crystal  case  functional  remark  C_Q(¹⁷O) [MHz]
InGaZnO₄ (amorphous, low density, 5.53 g/cm³)  O atom (bonded to 1 In, 1 Ga and 2 Zn; 2.49 Å from the defect) at an O vacancy holding two H (charge 0; as two H on metals; the missing O was bonded to 2 In, 1 Ga and 1 Zn; nearest metals Ga at 1.7 Å, Zn at 2.1 Å, In at 2.5 Å, In at 2.8 Å and Ga at 2.9 Å)  HSE06 on r²SCAN geometries  such values missed their lab check; a learned potential made the glass  1.68